elementary step Ru(CH2CHCHCH2)(CO)3* + * → Ru(CH2CHCHCH)(CO)3* + H* on Ru(0001)
functional: optB88-vdW//rev-vdW-DF2
remark: this method puts whole depositions too far uphill
reaction energy (each species adsorbed separately): -0.26 eV

clean Mo(110), reaction Mo(CO)6 → Mo(CO)5* + CO*, simulation cell cross-section 1.12 nm²
functional: r2SCAN+rVV10
remark: not checked against measurements
reaction energy (from the separated reactants to the adsorbed products, with the surface annealed): -5.92 eV